Simulation summary

Q: What does optB88-vdW//rev-vdW-DF2 give for the reaction Zn(C2H5)2(g) + MoO2Br2(g) → Mo(s) + ZnBr2(g) + C2H6(g) + 2 CO(g) + 2 H2(g) (remark: this method missed its lab check, putting depositions too far uphill)?
A: The ΔE_elec of reaction is 2.04 eV, the thermodynamic driving force as ΔG of reaction at 200 °C, each gas at 1 bar is -0.84 eV, the thermodynamic driving force as ΔG of reaction at 300 °C, each gas at 1 bar is -1.34 eV and the thermodynamic driving force as ΔG of reaction at 400 °C, each gas at 1 bar is -1.85 eV.

Q: What does LDA give for GdScO₃ perovskite ((001) epitaxial film at a biaxial misfit strain of -1%, P21/m phase, pseudocubic axes chosen so that a ≤ b) (remark: the same calculation in r2SCAN+rVV10 missed its lab check; r2SCAN+rVV10 missed a lab check of how strain shifts anatase's soft mode)?
A: The a-axis soft-mode frequency is 176 cm⁻¹, the frequency of the soft mode polarized along b is 136 cm⁻¹, the frequency of the c-polarised soft phonon is 176 cm⁻¹, the soft-mode share of the a-axis lattice permittivity is 0.24, the relative weight of the soft mode in the phonon part of the permittivity (E ∥ b) is 0.55 and the soft-mode fraction of the ionic dielectric constant along c is 0.31.

Task: estimate the ωB97M-V//ωB97X-D3(BJ) result for dissociative electron capture by gaseous MoCl₆ to give MoCl₅ + Cl⁻ (remark: not checked against measurements; far from the other functionals).
Answer: E_th (thermochemical, 0 K) -2.66 eV

Task: estimate the r2SCAN result for an O atom (bonded to 1 In and 2 Ga; 3.58 Å from the defect) at an O vacancy holding one H (charge +1; as H on metal; the missing O was bonded to 2 In and 1 Ga; nearest metals Ga at 1.7 Å, In at 2.1 Å, In at 2.8 Å, Ga at 3.1 Å and Ga at 3.2 Å) in amorphous indium gallium oxide with an atomic In:Ga ratio of 1:1 (remark: such values missed their lab check; a learned potential made the glass).
Answer: ¹⁷O NMR quadrupolar coupling parameter C_Q 4.47 MHz and electric-field-gradient (EFG) asymmetry η 0.10

Q: What does r2SCAN+rVV10 give for antipolar o-Hf₀.₅Zr₀.₅O₂ (Pbca) with 6.25% Sc cation substitution compensated by 1.56% vacancies on the O sublattice (in-plane lattice fixed to the polar phase's (001) plane at -1% biaxial strain, most stable orientation of this phase, one Hf₁₅Zr₁₅Sc₂O₆₃ special quasirandom structure)?
A: The O effective coordination number is 3.4 and the mean bond length around O is 2.130 Å.

Q: What does LAK on r2SCAN geometries give for an O atom (bonded to 2 Ga and 1 Zn; 3.87 Å from the defect) at an O vacancy (charge 0; the missing O was bonded to 2 In and 1 Zn; nearest metals Zn at 1.7 Å, In at 1.8 Å, In at 2.3 Å, Ga at 3.2 Å and Ga at 3.2 Å) in amorphous InGaZnO4 (cooled at 270 K/ps) (remark: such values missed their lab check; a learned potential made the glass)?
A: The ¹⁷O NMR quadrupolar coupling parameter C_Q is 5.35 MHz.

Task: estimate the rev-vdW-DF2 result for N₂ on Al/Co-terminated CoAl(110) (remark: this method missed its lab check).
Answer: adsorption energy (negative values indicate binding) -0.94 eV and formation energy (reference species: NH₃(g), H₂(g)) 0.74 eV

Q: What does r2SCAN give for antisite gallium on the arsenic sublattice in CuAu-I ordered In₀.₅Ga₀.₅As [P4̄m2, tetragonal] (In and Ga in alternate (001) planes (the real alloy is mostly random), charge 0, atom: Ga with 2 Ga at 2.40 Å and 2 In at 2.74 to 2.75 Å, part of the defect)?
A: The QTAIM atomic charge of Ga in the ground state is -0.05 e.

Q: What does LDA on r2SCAN+rVV10 geometries give for the 5-cation-layer unsupported (011) slab of polar Pmn2_1 HfO₂ (indexed on a 3.4 × 5.1 × 3.8 Å cell, with 2 H2O taken up on each face per 43 Å² cell, faces named by its polarization as cut) (remark: the same calculation in r2SCAN+rVV10 missed its lab check; the film left that phase as it relaxed, and what it became depends on the search; rough, as the bare film leaves this phase)?
A: The reaction energy per H₂O taken up by the bare film (negative if exothermic) is -1.752 eV.

Task: estimate the CCSD(T)//ωB97X-D3(BJ) result for gaseous CoF3 (name: cobalt trifluoride) (remark: not checked against measurements; a large triples correction).
Answer: ionisation energy (vertical) 13.50 eV

Q: What does r2SCAN give for a Zn atom (bonded to 4 O at 1.93 to 2.03 Å) in amorphous indium zinc oxide with an atomic In:Zn ratio of 5:1 (non-defective cell, melt-quench realization 1) (remark: such values missed their lab check; a learned potential made the glass)?
A: The ⁶⁷Zn quadrupolar coupling constant C_Q is 21.8 MHz and the electric-field-gradient (EFG) asymmetry η is 0.65.

Task: estimate the G₀W₀@r2SCAN + r2SCAN relaxation energies result for a molybdenum interstitial in hexagonal germanium dioxide (remark: a lower state may be missing; less sure for a partly filled d or f shell; an unsure finite-size correction; the host's gap may be too narrow; not converged with the cell's size; not checked against measurements).
Answer: ε(+3/+2) − E_v 3.32 eV and ε(+2/+1) − E_v 3.75 eV

Task: estimate the PBEsol result for the polar Pca2₁ phase of ZrO₂ with 6.25 cat.% Ce ((001) thin film, in-plane biaxial strain +1%, one Zr₃₀Ce₂O₆₄ quasirandom supercell, homogeneous ferroelectric switching along the Pbcm path in which O²⁻ penetrates the cation planes) (remark: not checked against measurements).
Answer: activation barrier for ferroelectric switching 138.9 meV per formula unit, end-point energy difference of the switching path (final minus initial) at fixed dopant arrangement -0.1 meV per formula unit and switched charge density along c divided by two (P_s) 69.4 μC/cm²

Task: estimate the LDA result for Zr-doped rutile TiO₂ (1 Zr replacing Ti in 8 formula units) ((001) film, 0% biaxial strain, space group C2/m, ideal rutile axes with a ≤ b) (remark: the same calculation in PBEsol on the r2SCAN+rVV10 structure missed its lab check).
Answer: a-axis high-frequency permittivity ε_∞ 6.93, high-frequency dielectric constant along b 6.93 and ε_∞ along c 8.22

Q: What does r2SCAN give for a pair made of a vacant oxygen site and a vacant oxygen site in cuprite (cuprous oxide) (charge state 0) (remark: such values missed their lab check, which had only other elements)?
A: The initial-state E_B(defective) − E_B(pristine) for Cu 2p, averaged over 6 atoms 1.9 Å from the defect center is 0.04 eV, the initial-state E_B(defective) − E_B(pristine) for Cu 2p, averaged over 2 atoms 3.3 Å from the defect center is -0.11 eV and the initial-state E_B(defective) − E_B(pristine) for Cu 2p, averaged over 6 atoms 3.5 Å from the defect center is 0.09 eV.

Q: What does transition-state theory on r2SCAN+rVV10 give for the reaction [C2H5O]* + MoOCl4 → Cl* + [C2H5O]MoOCl3 at a full inhibitor layer of ethanol (bound by EtOH + OH* → C2H5O* + H2O; 5.4 per nm²), less one molecule per cell, on a-Al₂O₃ (7.2 OH/nm²) (1.11 nm² slab cell, gas phase at 10 Pa) (remark: not checked against measurements; an unconfirmed saddle; in the adsorbed product the ligand only bridges to the surface; one patch of a glass that a learned potential made; the slab has a lower form; with estimated vibrations)?
A: The log10 of the net rate per site in s⁻¹ at 250 °C, ignoring competing reactions is 1.8, the log10 of the net rate per site in s⁻¹ at 400 °C, ignoring competing reactions is 1.9 and the log10 of the net rate per site in s⁻¹ at 550 °C, ignoring competing reactions is 1.5.

Q: What does transition-state theory with Eckart tunneling on CCSD(T)//ωB97X-D3(BJ) (ωB97X-V for some structures) give for the gas-phase reaction MoOF4 + SiH3NHSiH3 → MoO(N(SiH3)2)F3 + HF (second reactant: a molecular model of an imide bridge; surface modeled: silicon nitride) (remark: not checked against measurements; its basis overbinds saddles with such heavy atoms, so the barrier is probably too low)?
A: The log10 of the bimolecular rate constant in cm³/(molecule·s) at 100 °C (high-pressure limit) is -20.1, the log10 of the bimolecular rate constant in cm³/(molecule·s) at 200 °C (high-pressure limit) is -19.1, the log10 of the bimolecular rate constant in cm³/(molecule·s) at 300 °C (high-pressure limit) is -18.4 and the log10 of the bimolecular rate constant in cm³/(molecule·s) at 400 °C (high-pressure limit) is -17.9.

Task: estimate the rev-vdW-DF2 result for the band of the Si-Cl stretch of Cl bonded to Si (mixed with the motion of the slab's own bonds; one mode per cell) at the reacting site before the step Cl* + H* → HCl(g) (with both atoms from the first of two neighbouring top atoms that aren't dimerised (SiH-Cl and SiH-H); each site atom also has an outer H) on otherwise H-passivated Si(001)-(2×1) surface (lateral cell size 2.4 nm²).
Answer: average length of the stretching bonds 2.090 Å

Task: estimate the LAK on r2SCAN geometries result for an O atom (bonded to 3 Ga; 2.88 Å from the defect) at an O vacancy (charge 0; the missing O was bonded to 1 In and 2 Ga; nearest metals In at 1.5 Å, Ga at 1.8 Å, Ga at 2.5 Å, Ga at 3.4 Å and Ga at 3.7 Å) in amorphous indium gallium oxide with an atomic In:Ga ratio of 1:5 (remark: such values missed their lab check; a learned potential made the glass).
Answer: ¹⁷O NMR quadrupolar coupling parameter C_Q 5.31 MHz

Task: estimate the PBEsol on rescaled r2SCAN cells result for amorphous W36Si14N50 (without spin) (remark: not checked against measurements; a learned potential made the glass).
Answer: mass density, ρ 10.72 g/cm3

Q: What does a collision-limit estimate on ωB97M(2)//PBE0-D3(BJ) give for the gas-phase reaction Ti(NiPr2)4 → Ti(NiPr2)3 + NiPr2 (remark: not checked against measurements)?
A: The log10 of the upper-bound first-order rate constant (s⁻¹) in the high-pressure limit at 200 °C is -4.8, the log10 of the upper-bound first-order rate constant (s⁻¹) in the high-pressure limit at 300 °C is 0.0 and the log10 of the upper-bound first-order rate constant (s⁻¹) in the high-pressure limit at 400 °C is 3.3.

Q: What does transition-state theory on r2SCAN+rVV10 give for the reaction Ru(tmm)(CO)3 → Ru(tmm)(CO)2* + CO* (Ru(tmm)(CO)3 = tricarbonyl(trimethylenemethane)ruthenium) at a full inhibitor layer of trimethylamine (bound by NMe3 → C3H8N* + ½ H2; 3.2 per nm²), less one molecule per cell, on clean Ru(0001) (1.57 nm² slab cell, gas phase at 10 Pa) (remark: not checked against measurements; from a constrained structure, not a true saddle; the inhibitors move aside, over an unknown barrier; the top may be a constrained point on the way into the layer; with estimated vibrations)?
A: The log10 of the net rate per site in s⁻¹ at 150 °C, ignoring competing reactions is 1.4, the log10 of the net rate per site in s⁻¹ at 250 °C, ignoring competing reactions is 0.9 and the log10 of the net rate per site in s⁻¹ at 350 °C, ignoring competing reactions is 0.7.

Task: estimate the harmonic transition-state theory on r2SCAN+rVV10//rev-vdW-DF2 result for the reaction Rh(hfac)* → Rh* + hfac* on Rh(111) (hfac: hexafluoroacetylacetonate) (remark: the same calculation in rev-vdW-DF2 missed its lab check on barriers; the slab's lower magnetic state isn't used).
Answer: decadic logarithm of the forward rate coefficient in s⁻¹ at 200 °C 8.7, decadic logarithm of the forward rate coefficient in s⁻¹ at 300 °C 9.3, decadic logarithm of the forward rate coefficient in s⁻¹ at 400 °C 9.7 and log10 of the backward rate constant in site⁻¹ s⁻¹ at 300 °C and unit coverages 10.0

Q: What does ωB97M-V/SMD//B3LYP-D4 give for the aqueous cleavage of the Zn-O bond of Zn(OH)(H2O)2-OGa(OH)2(H2O) (a cluster model of an oxide of In, Ga, Zn or Sn, such as IGZO or ITO) by oxalic acid (plus 3 explicit H2O, etchant conc. 1 M, route beginning with attachment of the incoming group to the metal) (remark: this method missed its lab check; in ωB97M-V/SMD it lies below a neighboring minimum, so is no barrier from that side; a structure keeps a stray imaginary mode; includes the metal's uptake of water; the metal may hold too few waters; forms with a further bridge, which can be much lower, were left out)?
A: The ΔG‡ for H transfer via TS3 measured from the separated reactants at 25 °C is -66.1 kJ mol⁻¹.

Q: What does r2SCAN-D4//ωB97X-D3(BJ) give for the addition channel of the gas-phase MoO₂Cl₂ + BCl₃ reaction leading to MoO(BCl₂O)Cl₃ (remark: not checked against measurements; part of the path wasn't followed, so the barrier may be higher)?
A: The enthalpy of the singlet transition state relative to the separated reactants at 298 K is -5.8 kJ mol⁻¹.

Task: estimate the r2SCAN result for RuAl [Pm-3m] (in shear on (123) along [-1-11], other stresses relaxed).
Answer: Cauchy shear stress τ under 1.4% shear deformation 1.43 GPa, Cauchy shear stress τ under 3.5% shear deformation 3.55 GPa, Cauchy shear stress τ under 7% shear deformation 6.95 GPa, Cauchy shear stress τ under 10.5% shear deformation 10.2 GPa, Cauchy shear stress τ under 14% shear deformation 13.0 GPa and Cauchy shear stress τ under 17.5% shear deformation 15.4 GPa

Task: estimate the RPBE//r2SCAN+rVV10 result for the etch step (*O)4Si + HF(g) + NH3(g) → (*O)3SiF + *OH + NH3(g) (HF breaking the Si-O back bond, with NH3 as the proton's relay) on bare α-quartz SiO2(0001), closed by siloxane bridges (periodic slab with a lateral area of 1.44 nm²) (remark: not checked against measurements).
Answer: co-adsorption energy of the two reactant molecules (negative if bound) -0.42 eV and ΔE_rxn (separated reactants → separated products, best site found) -0.88 eV

Task: estimate the ωB97M-V/SMD//B3LYP-D4 result for the wet-etch step in which aqueous OH⁻ breaks the Ga-O bond of the Ga₂O₃ cluster model Ga(OH)₂(H₂O)-OGa(OH)₂(H₂O) (hydrolysis in 1 M etchant with 3 extra explicit solvent waters) (remark: this method missed its lab check; includes the metal's uptake of water; the metal may hold too few waters; forms with a further bridge, which can be much lower, were left out).
Answer: complexation free energy at 25 °C (reactant complex minus separated reactants) -55.8 kJ mol⁻¹, activation free energy ΔG‡ for breaking the Ga-O bond at 25 °C (referenced to infinitely separated reactants) -27.7 kJ mol⁻¹ and product-complex free energy at 25 °C, referenced to the free reactants -40.8 kJ mol⁻¹

Task: estimate the RPBE ΔSCF on r2SCAN+rVV10 geometries result for a C atom (bonded to 3 H and Si, and to Ta of the surface) of intact adsorbed SiMe2(NMe2)2 on bare cubic TaN(100), distorted (coverage 0.65 per nm²) (remark: not checked against measurements; the thin slab distorts; the surface is metastable, as it has a lower form; partly dissociated, with a bond stretched by over 18%; the slab is probably too thin, so it may be 0.4 eV off).
Answer: C 1s XPS chemical shift vs. C bonded to 3 H and Si in BDMADMS vapor with the adsorbate-free surface's work function added -1.09 eV

Task: estimate the r2SCAN result for an O atom (bonded to 2 In and 1 Ga at 1.85 to 2.24 Å) in In-Ga-Zn oxide (amorphous, 2:1:1 metal atomic ratio) (non-defective cell, melt-quench realization 6) (remark: such values missed their lab check; a learned potential made the glass).
Answer: ¹⁷O NMR quadrupolar coupling parameter C_Q 3.79 MHz and electric-field-gradient (EFG) asymmetry η 0.22

Q: What does scalar-relativistic r2SCAN give for a single gas-phase pair of neutral O and Sb atoms (lowest-energy electronic solution found, interaction potential in units of the bare nucleus–nucleus Coulomb energy) (remark: not checked against measurements)?
A: The screening function χ at an internuclear separation of 1.1 Å is 0.00744, the screening function χ at an internuclear separation of 1.2 Å is 0.00439, the screening function χ at an internuclear separation of 1.3 Å is 0.00224, the screening function χ at an internuclear separation of 1.4 Å is 0.000774, the screening function χ at an internuclear separation of 1.5 Å is -0.000187 and the screening function χ at an internuclear separation of 1.6 Å is -0.000786.

Q: What does a collision-limit estimate on ωB97M(2)//PBE0-D3(BJ) give for the gas-phase reaction SrCp2 → SrCp + Cp (remark: not checked against measurements)?
A: The log10 of the upper-bound first-order rate constant (s⁻¹) in the high-pressure limit at 200 °C is -22.2, the log10 of the upper-bound first-order rate constant (s⁻¹) in the high-pressure limit at 300 °C is -15.0 and the log10 of the upper-bound first-order rate constant (s⁻¹) in the high-pressure limit at 400 °C is -10.0.